Formula, System, Functional, Remark, Log10 of the rate per molecule in s⁻¹ under 100 Pa of the co-reactant (300 °C), Log10 of the rate per molecule in s⁻¹ under 100 Pa of the co-reactant (400 °C)
the gas-phase reaction Fe(iPr-amd)3 + H2O → Fe(OH)(iPr-amd)2 + HiPr-amd, "iPr-amd: N,N'-diisopropylacetamidinato", transition-state theory on ωB97M-V//PBE0-D3(BJ), not checked against measurements; a ground state's spin is unsure; the barrier from the reactants' complex may be much higher, -2.6, -2.0